crystal	space group	method	result
Hf4TiC2N3	Immm, orthorhombic	SevenNet-l3i5 (machine-learned potential)	shear modulus (Hill average) 143.7 GPa; Young's modulus (Hill average) 361.9 GPa; Poisson's ratio (Hill average) 0.259; longitudinal speed of sound in a polycrystal 6.125 km/s; transverse speed of sound in a polycrystal 3.491 km/s; elastic Debye temperature 509.4 K
Ga4AlAs4Sb	R3m, rhombohedral	DFT-PBEsol	shear modulus (Hill average) 37.60 GPa; Young's modulus (Hill average) 94.54 GPa; elastic constant C11 120.2 GPa; elastic constant C12 41.57 GPa; elastic constant C13 32.19 GPa; elastic constant C33 131.4 GPa
cesium potassium silver antimonide Cs3K2AgSb2	R-3m, rhombohedral	DFT-PBEsol	shear modulus (Hill average) 8.19 GPa; Young's modulus (Hill average) 20.88 GPa; elastic constant C11 30.14 GPa; elastic constant C12 10.59 GPa; elastic constant C13 4.71 GPa
Zr3CN	Imm2, orthorhombic	PET-OMat-S (machine-learned potential)	shear modulus (Hill average) 106.4 GPa; Young's modulus (Hill average) 262.5 GPa; energy of mixing from Zr3N2 and Zr3C2 in the Immm structure -25.01 meV/atom; Poisson's ratio (Hill average) 0.233; longitudinal speed of sound in a polycrystal 6.841 km/s; transverse speed of sound in a polycrystal 4.036 km/s